First-principles data

At the r²SCAN on r²SCAN+rVV10 geometries level, a Cl atom (in CH3Cl3W; bonded to W; accepting an H bond from O; one of 3 alike) of the adsorbed product of the step O-WCl4* + AlMe3 → O-WMeCl3* + AlMe2Cl (earlier: WCl5 binds at O-H and loses Cl as HCl) on α-cristobalite SiO₂(101) slab with single (Q3) silanols at a coverage of 4.9 nm⁻² (coverage 0.61 per nm²) (remark: the product may have lower forms) shows a Bader charge of Cl (ground state) of -0.57 e, a Bader charge of Cl (with the core hole, counting its charge) of 0.07 e, an adsorbate's gain of Bader electrons with the core hole (which overstates the charge transfer) of 0.15 and a range of the initial-state Cl 2p3/2 shifts over the like atoms (highest less lowest) of 0.54 eV.

At the r²SCAN on r²SCAN+rVV10 geometries level, a Cl atom (in Cl3Zr; bonded to Zr) of the adsorbed product of the step O-H* + ZrCl4 → O-ZrCl3* + HCl on hydroxylated hexagonal La2O3(0001), with 10.0 OH per nm² (coverage 0.83 per nm²) (remark: one of several forms of this termination; the surface is metastable, as it has a lower form; the product may have lower forms; a little less sure, as it converged slowly) shows a Bader charge of Cl (with the core hole, counting its charge) of 0.05 e and an adsorbate's gain of Bader electrons with the core hole (which overstates the charge transfer) of 0.22.

At the DFT-r2SCAN level, Clᵢ diffusion in NbN in P6̄m2, hexagonal (at rest Cl takes a site of N and pushes that atom out, at the highest saddle for diffusion along [001], Cl next to 3 N and 6 Nb) shows a Bader charge of Cl of -0.86 e and a Bader volume of Cl of 11.2 Å³.

At the r²SCAN on r²SCAN+rVV10 geometries level, a Cl atom (in Cl3Si; bonded to Si) of the adsorbed product of the step SiCl4 → SiCl3* + Cl* on bare (0001)-oriented ruthenium surface (coverage 0.99 per nm²) (remark: the product may have lower forms) shows a Bader charge of Cl (ground state) of -0.74 e, a Bader charge of Cl (with the core hole, counting its charge) of -0.05 e and an adsorbate's gain of Bader electrons with the core hole (which overstates the charge transfer) of 0.72.

According to r²SCAN on r²SCAN+rVV10 geometries, a Cl atom (bonded to Mo) of intact adsorbed MoOCl4 on clean TiN(100) (coverage 0.86 per nm²) (remark: partly dissociated, with a bond stretched by over 18%; may be in another magnetic state) has a Bader charge of Cl (ground state) of -0.53 e.

At the r²SCAN on r²SCAN+rVV10 geometries level, a Cl atom (in Cl3Si; bonded to Si; one of 3 alike) of reacted SiCl4 (split into Cl3Si (on C) and Cl (on C)) on bare diamond(100), with symmetric dimers (2×1) (coverage 0.99 per nm²) (remark: other products may be lower) shows a Bader charge of Cl (ground state) of -0.72 e, a Bader charge of Cl (with the core hole, counting its charge) of 0.00 e, an adsorbate's gain of Bader electrons with the core hole (which overstates the charge transfer) of 0.21 and a range of the initial-state Cl 2p3/2 shifts over the like atoms (highest less lowest) of 0.21 eV.

At the r²SCAN on r²SCAN+rVV10 geometries level, a Cl atom (in Cl3Si; bonded to Si) of the adsorbed product of the step SiCl4 → SiCl3* + Cl* on bare W(110) (coverage 0.88 per nm²) (remark: the product may have lower forms) shows a Bader charge of Cl (ground state) of -0.74 e.

At the r²SCAN on r²SCAN+rVV10 geometries level, a Cl atom (bonded to Ta) of intact adsorbed TaCl5 on bare (0001)-oriented cobalt surface (coverage 1.19 per nm²) (remark: a charge-transfer final state, so the main line may lie higher) shows a Bader charge of Cl (with the core hole, counting its charge) of 0.02 e and an adsorbate's gain of Bader electrons with the core hole (which overstates the charge transfer) of 0.88.

According to r²SCAN on r²SCAN+rVV10 geometries, a Cl atom (in Cl3Si; bonded to Si; one of 3 alike) of reacted SiHCl3 (split into Cl3HOSi (with OH from the slab, with no bond to the surface) and H (on Ge)) on OH/H-terminated Ge(100)-(2×1) (one of each per dimer, all OH on the same side of the dimer row) (coverage 0.78 per nm²) (remark: other products may be lower) has a Bader charge of Cl (ground state) of -0.75 e, a Bader charge of Cl (with the core hole, counting its charge) of 0.03 e and an adsorbate's gain of Bader electrons with the core hole (which overstates the charge transfer) of 0.10.

According to r²SCAN on r²SCAN+rVV10 geometries, a Cl atom (bonded to W) of intact adsorbed WOCl4 on bare (111)-oriented iridium surface (coverage 0.98 per nm²) (remark: partly dissociated, with a bond stretched by over 18%; at best metastable, as a reacted form is lower) has a Bader charge of Cl (ground state) of -0.48 e.